Calculated properties

We ran DFT-PBEsol on neutral aluminum on the copper site (site 2 of 8) in Al₃Cu₈Ru in #156 (supercell size: 36 atoms, reference: pure elements) and found that its defect formation energy is -0.50 eV. We ran rev-vdW-DF2 on a neutral Ca-on-W antisite in CaW2B6 in Immm (27-atom cell, from the pure elements) (remark: doubtful: it includes the strain energy of another functional's geometry) and found that its defect formation energy is 3.57 eV.